Calculated properties

binary-encounter-Bethe (BEB) theory on G0W0 levels//ωB97X-D3(BJ) run on gaseous GaMe2(OH2), name: aquadimethylgallium (remark: not checked against measurements) finished: electron-impact total ionization cross section (TICS) at 8 eV = 0.340 Å², electron-impact total ionization cross section (TICS) at 10 eV = 0.830 Å², electron-impact total ionization cross section (TICS) at 12 eV = 1.45 Å², electron-impact total ionization cross section (TICS) at 15 eV = 2.85 Å², electron-impact total ionization cross section (TICS) at 20 eV = 5.65 Å², electron-impact total ionization cross section (TICS) at 30 eV = 9.53 Å²